First-principles data

HSE06 with spin–orbit coupling run on BaCO3 (space group Pmmn), electrons finished: highest power factor over relaxation time (300 K) = 44 ×10¹⁰ W/(m K² s), highest power factor over relaxation time (600 K) = 71 ×10¹⁰ W/(m K² s), highest power factor over relaxation time (900 K) = 83 ×10¹⁰ W/(m K² s)
r²SCAN with spin–orbit coupling run on Al2SiTe (space group I-42d), hole carriers (remark: The undoped crystal's own electrons and holes change the coefficient by 10 μV/K or more up to 10¹⁸ per cm³ at 900 K, and the second set's often at heavier doping and lower temperature too. Those values hang on the gap, and on giving electrons and holes the same relaxation time. r2SCAN usually makes a gap too narrow. HSE06 gives these bands a gap of 1.45 eV) finished: highest power factor over relaxation time (with a coefficient of at least 100 microvolt per K, 300 K) = 11 ×10¹⁰ W/(m K² s)
HSE06 with spin–orbit coupling run on Bi3AsTe3 (space group P2_1/m), conduction electrons finished: highest power factor over relaxation time (300 K) = 18 ×10¹⁰ W/(m K² s), highest power factor over relaxation time (600 K) = 53 ×10¹⁰ W/(m K² s), highest power factor over relaxation time (900 K) = 80 ×10¹⁰ W/(m K² s)
HSE06 with spin–orbit coupling run on MgIn2GeN4 (space group I-42m), hole carriers finished: highest power factor over relaxation time (300 K) = 18 ×10¹⁰ W/(m K² s), highest power factor over relaxation time (600 K) = 54 ×10¹⁰ W/(m K² s), highest power factor over relaxation time (900 K) = 83 ×10¹⁰ W/(m K² s)
r²SCAN with spin–orbit coupling run on Ba3SrTa2O9 (space group P63/mmc), holes finished: highest power factor over relaxation time (300 K) = 6.2 ×10¹⁰ W/(m K² s), highest power factor over relaxation time (600 K) = 12 ×10¹⁰ W/(m K² s), highest power factor over relaxation time (900 K) = 16 ×10¹⁰ W/(m K² s)
HSE06 with spin–orbit coupling run on La2TiO5 (space group Pnma), electrons finished: highest power factor over relaxation time (300 K) = 9.4 ×10¹⁰ W/(m K² s), highest power factor over relaxation time (600 K) = 16 ×10¹⁰ W/(m K² s), highest power factor over relaxation time (900 K) = 22 ×10¹⁰ W/(m K² s)
HSE06 with spin–orbit coupling run on monazite-type SrCrO4, conduction electrons (remark: The electrons are so heavy that they may hop rather than move in bands, which the calculation assumes) finished: highest power factor over relaxation time (300 K) = 15 ×10¹⁰ W/(m K² s), highest power factor over relaxation time (600 K) = 15 ×10¹⁰ W/(m K² s), highest power factor over relaxation time (900 K) = 13 ×10¹⁰ W/(m K² s)
r²SCAN with spin–orbit coupling run on Sr2Sc2(B2O5)(BO3)2 (space group P-1), conduction electrons (remark: The electrons are so heavy that they may hop rather than move in bands, which the calculation assumes) finished: highest power factor over relaxation time (300 K) = 4.4 ×10¹⁰ W/(m K² s), highest power factor over relaxation time (600 K) = 4.0 ×10¹⁰ W/(m K² s), highest power factor over relaxation time (900 K) = 5.0 ×10¹⁰ W/(m K² s)
r²SCAN with spin–orbit coupling run on ordered SnTe0.75Se0.25 (space group Cmmm), conduction electrons (remark: The undoped crystal's own electrons and holes change the coefficient by 10 μV/K or more up to 10¹⁹ per cm³ at 300 K, up to 10²⁰ at 600 K and up to 10²⁰ at 900 K, and the second set's often at heavier doping and lower temperature too. Those values, of which some even have their sign reversed, hang on the overlap, and on giving electrons and holes the same relaxation time. r2SCAN can close a real gap. HSE06 gives these bands no gap) finished: highest power factor over relaxation time (with a coefficient of at least 100 microvolt per K, 600 K) = 53 ×10¹⁰ W/(m K² s)
r²SCAN with spin–orbit coupling run on Li2CN2 (space group I4/mmm), conduction electrons finished: highest power factor over relaxation time (with a coefficient of at least 100 microvolt per K, 300 K) = 5.3 ×10¹⁰ W/(m K² s)
r²SCAN with spin–orbit coupling run on Cu2HgSiTe2S2 (space group C2), holes (remark: The undoped crystal's own electrons and holes change the coefficient by 10 μV/K or more up to 10¹⁸ per cm³ at 600 K and up to 10¹⁹ at 900 K, and the second set's often at heavier doping and lower temperature too. Those values, of which some even have their sign reversed, hang on the gap, and on giving electrons and holes the same relaxation time. r2SCAN usually makes a gap too narrow. HSE06 gives these bands a gap of 0.96 eV) finished: highest power factor over relaxation time (with a coefficient of at least 100 microvolt per K, 300 K) = 4.4 ×10¹⁰ W/(m K² s)
HSE06 with spin–orbit coupling run on La2H5 (space group I4_1/amd), conduction electrons finished: highest power factor over relaxation time (300 K) = 0.47 ×10¹⁰ W/(m K² s), highest power factor over relaxation time (600 K) = 1.9 ×10¹⁰ W/(m K² s), highest power factor over relaxation time (900 K) = 3.5 ×10¹⁰ W/(m K² s)